Calculated properties

1. amorphous ternary oxide containing indium and gallium in a mole ratio of 1 to 1, O atom (bonded to 3 Ga; 3.95 Å from the defect) at an O vacancy (charge 0; the missing O was bonded to 3 Ga; nearest metals Ga at 1.4 Å, Ga at 1.9 Å, Ga at 2.3 Å, In at 3.4 Å and Ga at 3.7 Å): r2SCAN meta-GGA (remark: not checked against measurements; a learned potential made the glass; with the core hole its sign may differ) initial-state contribution to the O 1s binding energy shift from the average over O atoms in the defect-free film 0.20 eV, O 1s BE shift (initial state only, same atom, defective minus pristine) 0.08 eV
2. amorphous ternary oxide containing indium and zinc in a mole ratio of 2 to 1, O atom (bonded to 2 In and 2 Zn; 3.30 Å from the defect) at an O vacancy (charge 0; the missing O was bonded to 3 In; nearest metals In at 1.3 Å, In at 1.7 Å, In at 3.4 Å, Zn at 3.5 Å and In at 3.5 Å): r2SCAN meta-GGA (remark: not checked against measurements; a learned potential made the glass; the structure isn't a minimum in HSE06; it may ionize in a larger cell; includes a lasting rearrangement of the glass; with the core hole its sign may differ) initial-state contribution to the O 1s binding energy shift from the average over O atoms in the defect-free film 0.17 eV, O 1s BE shift (initial state only, same atom, defective minus pristine) -0.12 eV
3. amorphous In-Ga oxide (In:Ga = 1:2), O atom (bonded to 2 In and 1 Ga; 3.56 Å from the defect) at an O vacancy (charge +2; the missing O was bonded to 2 In and 1 Ga; nearest metals In at 2.1 Å, Ga at 2.2 Å, In at 2.5 Å, In at 2.9 Å and In at 3.1 Å): r2SCAN meta-GGA (remark: not checked against measurements; a learned potential made the glass; includes a lasting rearrangement of the glass; without the cell's charged background, about 0.2 eV higher per unit of positive charge; with the core hole its sign may differ) initial-state contribution to the O 1s binding energy shift from the average over O atoms in the defect-free film -0.22 eV, O 1s BE shift (initial state only, same atom, defective minus pristine) -0.08 eV
4. amorphous ternary oxide containing gallium and zinc in a mole ratio of 5 to 1, O atom (bonded to 3 Ga; 3.54 Å from the defect) at an O vacancy holding two H (charge 0; as two H on metals; the missing O was bonded to 3 Ga; nearest metals Ga at 1.7 Å, Ga at 1.9 Å, Ga at 2.3 Å, Ga at 3.3 Å and Ga at 3.4 Å): r2SCAN meta-GGA (remark: not checked against measurements; a learned potential made the glass; with the core hole its sign may differ) initial-state contribution to the O 1s binding energy shift from the average over O atoms in the defect-free film -0.03 eV, O 1s BE shift (initial state only, same atom, defective minus pristine) -0.05 eV
5. amorphous Ga2O3, O atom (bonded to 3 Ga; 3.12 Å from the defect) at an O vacancy (charge +2; the missing O was bonded to 3 Ga; nearest metals Ga at 2.1 Å, Ga at 2.2 Å, Ga at 3.0 Å, Ga at 3.1 Å and Ga at 3.3 Å): r2SCAN meta-GGA (remark: not checked against measurements; a learned potential made the glass; without the cell's charged background, about 0.2 eV higher per unit of positive charge; with the core hole its sign may differ) initial-state contribution to the O 1s binding energy shift from the average over O atoms in the defect-free film 0.28 eV, O 1s BE shift (initial state only, same atom, defective minus pristine) 0.14 eV
6. amorphous In-Zn oxide (In:Zn = 5:1), O atom (bonded to 3 In and 1 Zn; 3.11 Å from the defect) at an O vacancy holding one H (charge -1; as H on metal; the missing O was bonded to 3 In; nearest metals In at 1.7 Å, In at 1.9 Å, In at 2.3 Å, Zn at 3.0 Å and In at 3.8 Å): r2SCAN meta-GGA (remark: not checked against measurements; a learned potential made the glass; it may ionize in a larger cell; metals trap two of the electrons, and in HSE06 such forms are almost never as stable as charge +1; without the cell's charged background, about 0.2 eV higher per unit of positive charge; with the core hole its sign may differ) initial-state contribution to the O 1s binding energy shift from the average over O atoms in the defect-free film -0.12 eV, O 1s BE shift (initial state only, same atom, defective minus pristine) -0.01 eV
7. amorphous In-Ga-Zn oxide (In:Ga:Zn = 1:2:1), O atom (bonded to 1 In and 2 Zn; 3.13 Å from the defect) at interstitial H (charge -1; as H on metal; nearest metals Ga at 1.6 Å, Ga at 2.7 Å, Ga at 2.9 Å, Zn at 3.2 Å and Zn at 3.4 Å): r2SCAN meta-GGA (remark: not checked against measurements; a learned potential made the glass; usually not the lowest form at this charge; without the cell's charged background, about 0.2 eV higher per unit of positive charge; with the core hole its sign may differ) initial-state contribution to the O 1s binding energy shift from the average over O atoms in the defect-free film -0.17 eV, O 1s BE shift (initial state only, same atom, defective minus pristine) 0.10 eV
8. a-InGaZnO (In:Ga:Zn = 2:3:1), O atom (bonded to 1 In and 2 Ga; 2.72 Å from the defect) at an O vacancy (charge 0; the missing O was bonded to 1 In, 1 Ga and 1 Zn; nearest metals In at 1.8 Å, Ga at 2.0 Å, Zn at 2.2 Å, In at 3.3 Å and In at 3.5 Å): r2SCAN meta-GGA (remark: not checked against measurements; a learned potential made the glass; includes a lasting rearrangement of the glass; with the core hole its sign may differ) initial-state contribution to the O 1s binding energy shift from the average over O atoms in the defect-free film -0.16 eV, O 1s BE shift (initial state only, same atom, defective minus pristine) -0.20 eV
9. amorphous Ga-Zn oxide (Ga:Zn = 1:5), O atom (bonded to 4 Zn; 3.19 Å from the defect) at an O vacancy holding one H (charge +1; as H on metal; the missing O was bonded to 4 Zn; nearest metals Zn at 1.6 Å, Zn at 2.0 Å, Zn at 2.1 Å, Zn at 2.9 Å and Zn at 3.5 Å): r2SCAN meta-GGA (remark: not checked against measurements; a learned potential made the glass; without the cell's charged background, about 0.2 eV higher per unit of positive charge; with the core hole its sign may differ) initial-state contribution to the O 1s binding energy shift from the average over O atoms in the defect-free film -0.25 eV, O 1s BE shift (initial state only, same atom, defective minus pristine) -0.16 eV
10. amorphous InGaZnO4, O atom (bonded to 3 In; 2.93 Å from the defect) at an O vacancy with one H 4.0 Å away (charge -1; as H on metal; the missing O was bonded to 1 In, 1 Ga and 1 Zn; the metals nearest to the vacant site are Ga at 1.4 Å, In at 1.7 Å, Zn at 2.2 Å, Zn at 3.3 Å and In at 3.5 Å): r2SCAN meta-GGA (remark: not checked against measurements; a learned potential made the glass; metals trap two of the electrons, and in HSE06 such forms are almost never as stable as charge +1; without the cell's charged background, about 0.2 eV higher per unit of positive charge; with the core hole its sign may differ) initial-state contribution to the O 1s binding energy shift from the average over O atoms in the defect-free film -0.36 eV, O 1s BE shift (initial state only, same atom, defective minus pristine) 0.03 eV